VFe8 (No. 139), +1.5% equibiaxial strain in (001) / DFT-PBEsol (remark: doubtful) / a-axis lattice constant 8.487 angstrom / c 2.800 angstrom / mass density 8.196 g/cc / mean nearest-neighbour distance 2.437 angstrom / minimum distance from V to its nearest neighbors 2.443 angstrom / distance from vanadium to the furthest atom in its first coordination sphere 2.443 angstrom
Mn2Ta2CSi2 (No. 139) / DFT-r2SCAN / density of states N(E) averaged over approximately E_F ± 0.2 eV 0.453 states/eV per atom / spin polarization near E_F -13.09 % / largest local magnetic moment (spin contribution) 1.313 μB
Mo2Ir3Ni3 (No. 187) / DFT-PBEsol / density of states N(E) averaged over approximately E_F ± 0.2 eV 0.840 states/eV per atom
Li2CaGeSe4 (No. 121) / DFT-HSE06 / electron band mass 0.36 m_e